freestanding (111)-oriented ZrO$_{2}$ thin film 4 cation layers thick, cut from the ferroelectric orthorhombic Pca2_1 phase, polar axis along c, clean surfaces by r²SCAN+rVV10 (remark: not checked against measurements; includes the effect of the field from its faces' net charge) -> excess stress per surface in the direction of the 7.17 Å cell edge (positive values tensile) 3.16 N/m, half the slab's total excess 2D stress perpendicular to the 7.17 Å lattice vector (tensile positive) 2.79 N/m, abs. excess shear stress (per face, along the 7.17 Å cell axis) 0.38 N/m